| Compound | System | Theory | Remark | ²⁹Si Fermi contact term [MHz] | Anisotropic HF interaction constant b for ²⁹Si (defined by A∥ = a + 2b) [MHz] |
|---|---|---|---|---|---|
| 3C-silicon carbide | substitutional Ru impurity at the Si site, 3C polytype, charge +1, spin 1/2, about D2d symmetry, nucleus: Si with 4 C at 1.88 to 1.90 Å, 3.12 Å from the atom with the most spin, mean of 8 alike | DD-PBE0 on HSE06 geometries | the isotropic part lacks core polarization | -6.29 | -1.23 |